Computed values

Within r2SCAN+rVV10, a 3-atom Rh cluster on monolayer MoSe2 (lowest flat-lying form) is found to have a min. d(Rh–Rh), intracluster of 3.00 Å, a nearest-neighbor distance to a surface Se atom of 2.31 Å, a cluster net charge from Bader analysis of 0.07 e, a Σm_Hirshfeld over the cluster atoms (spin only) of 2.1 μ_B and a cluster adhesion energy referenced to the unrelaxed gas-phase cluster in its supported shape (positive means bound) of 5.93 eV.
An O atom (bonded to 3 Ga at 1.81 to 2.02 Å) in amorphous Ga2O3 (defect-free, quenched sample 2) was studied in LAK on r2SCAN geometries (remark: such values missed their lab check; a learned potential made the glass), where its ¹⁷O NMR quadrupolar coupling parameter C_Q equals 4.24 MHz.
LuCoC₂ [Amm2] (r2SCAN-relaxed structure, a < b < c) was studied in r2SCAN + SOC + Boltzmann transport with a constant mean free path (remark: the same calculation in r2SCAN missed its lab check; so anisotropic that a polycrystal's value can lie far from the mean), where its apparent carrier concentration from the magnitude of the mean Hall coefficient at 295 K equals 5.07 ×10²² cm⁻³ and its carrier Hall mobility normalised to a mean free path of 1 nm at 295 K equals 0.571 cm² V⁻¹ s⁻¹.
Ge–H bond scission by HF(aq) in the Ge(SiH₃)₂F–H cluster model of SiGe (explicit solvation by 3 further H2O, 1 mol dm⁻³ etchant, by an associative mechanism) was studied in ωB97M-V/SMD//B3LYP-D4 (remark: this method missed its lab check; in ωB97M-V/SMD it lies below a neighboring minimum, so is no barrier from that side), where its Gibbs free energy of the first transition state (Ge-F bond formation and H transfer) relative to the separated reactants at 25 °C equals 36.2 kJ/mol.
Within PBE0-D3(BJ)//ωB97X-D3(BJ), the reaction YI₂(g) + e⁻ → YI⁺(g) + I⁻(g) + e⁻ (remark: not checked against measurements) is found to have a thermodynamic energy threshold E_thr at 0 K of 7.03 eV.
ferromagnetic Co(0001) with one Co atom at a depth of 1.9 Å replaced by Ga was studied in BEEF-vdW on rescaled rev-vdW-DF2 geometries (remark: the same calculation in rev-vdW-DF2 missed its lab check on pure metals), where its Ga-for-Co substitutional energy with μ(Ga) = E(GaH₃, gas) − (3/2)E(H₂, gas) and μ(Co) = E(FM bulk Co) per atom equals -1.47 eV and its segregation energy relative to the equivalent site 4.0 Å below the surface (negative if this site is favored) equals 0.15 eV.
Within r2SCAN with semicore states, an O atom (bonded to 2 Ga and 2 Zn at 1.84 to 2.27 Å) in amorphous In-Ga-Zn-O (In:Ga:Zn = 1:1:2) (quenched sample no. 3, free of defects) (remark: such values missed their lab check; a learned potential made the glass) is found to have a ¹⁷O NMR quadrupolar coupling parameter C_Q of 5.63 MHz.
antipolar o-ZrO₂ (Pbca) with 6.25% Ga cation substitution compensated by 1.56% vacancies on the O sublattice (stress-free, Zr₃₀Ga₂O₆₃ SQS supercell, one configuration) was studied in r2SCAN+rVV10, where its volume per cation equals 33.44 Å^3.
Within LAK on r2SCAN geometries, an O atom (bonded to 2 In and 2 Zn; 2.68 Å from the defect) at an O vacancy holding one H (charge -1; as H on metal; the missing O was bonded to 2 In, 1 Ga and 1 Zn; nearest metals In at 1.6 Å, In at 2.0 Å, Zn at 2.2 Å, Ga at 3.3 Å and Ga at 3.4 Å) in InGaZnO₄ in the amorphous state (remark: such values missed their lab check; a learned potential made the glass; metals trap two of the electrons, and in HSE06 such forms are almost never as stable as charge +1; the sign means little, as η is near 1) is found to have a ¹⁷O NMR quadrupolar coupling parameter C_Q of -2.40 MHz.
Within rev-vdW-DF2, the decomposition of O₃* to O₂* + O* over Ru(0001) in the presence of coadsorbed cyclopentadienyl (Cp) at 1.3 nm⁻² (periodic surface cell of 1.59 square nanometres) (remark: this method missed its lab check on clean surfaces' barriers; an adsorbed state may be short-lived; it may split as it lands; no saddle, as the path falls straight to the products; a reactant or product has no intact minimum; further bonds break past the saddle) is found to have a maximum of the proposed path's energy profile (separately adsorbed products set to zero) of 3.19 eV.
the Rh + Pt system (two neutral atoms in free space) (most stable electronic state found within the spin-unrestricted approach) was studied in scalar-relativistic r2SCAN, where its ⟨S²⟩ value at R = 0.9 Å equals 3.76, its ⟨S²⟩ value at R = 1 Å equals 3.76, its ⟨S²⟩ value at R = 1.1 Å equals 3.76, its ⟨S²⟩ value at R = 1.2 Å equals 3.76, its ⟨S²⟩ value at R = 1.3 Å equals 3.76 and its ⟨S²⟩ value at R = 1.4 Å equals 3.76.
A Ga atom (neighbours O at 1.79, 1.81 and 1.82 Å; nearest metal Zn at 2.89 Å; 1.99 Å from the defect) at an O vacancy (charge +1; the missing O was bonded to 2 In and 1 Ga; nearest metals In at 1.7 Å, Ga at 2.0 Å, In at 2.3 Å, In at 3.0 Å and In at 3.4 Å) in amorphous In-Ga-Zn oxide (In:Ga:Zn = 3:1:1) was studied in HSE06 on r2SCAN geometries (remark: a learned potential made the glass; it may ionize in a larger cell; this form is never the stable one in HSE06), where its integrated s spin density within the atom's PAW sphere equals 0.025 electrons, its p spin population ρp inside the atom's PAW sphere equals 0.048 electrons and its nd↑ − nd↓ in the atom's PAW sphere equals 0.015 electrons.
Within RPBE + defect scattering theory, Ti on Co's site in CoSi [P213] (remark: not checked against measurements; only the initial slope, as a whole at.% may add far less; may not be converged with the cell's size; it's magnetic in only some functionals) is found to have a Δρ0/c in the dilute limit of 3100 μΩ cm per at.%.
InGaZnO4 (R3m) with Ta on 11.1% of the Ga sites (1.4×10²¹ cm⁻³) (crystal with Ga and Zn in separate layers, periodic array of neutral dopants, at the undoped r2SCAN lattice, no spin-orbit coupling) was studied in TASK on r2SCAN geometries (remark: not checked against measurements), where its impurity scattering potential for electrons (rms matrix element times cell volume) at q = 0.73 Å⁻¹ and 1.51 eV from the conduction band edge equals 63 eV Å³.
a free-standing (110) film of 3 cation layers cut from tetragonal (P42/nmc) Hf0.5Zr0.5O2 (indexed on a 3.6 × 3.6 × 5.2 Å cell, Hf and Zr in alternate planes, bare) was studied in HSE06 on r2SCAN+rVV10 geometries (remark: not checked against measurements; the film left that phase as it relaxed, and what it became depends on the search; the k-mesh can miss a band edge), where its ionisation energy I (mean of top and bottom faces) equals 8.27 eV, its E_vac − E_CBM averaged over both faces equals 2.77 eV and its calculated energy gap (counting any surface states) equals 5.49 eV.
Within PBE0-D3(BJ)/SMD//B3LYP-D4, the aqueous reaction CH3C(O)OOH + H16Si10 (SMILES [SiH2]1[SiH]2[SiH2][SiH]3[SiH2][SiH]1[SiH2][SiH]([SiH2]2)[SiH2]3) → CH3COOH + H16OSi10 (SMILES O[Si]12[SiH2][SiH]3[SiH2][SiH]([SiH2][SiH]([SiH2]3)[SiH2]1)[SiH2]2) (undissociated molecules at 1 mol/L in pure water, no explicit solvent) (remark: checked against only a few measurements) is found to have a reaction Gibbs energy ΔrG at 25 °C of -390.1 kJ/mol.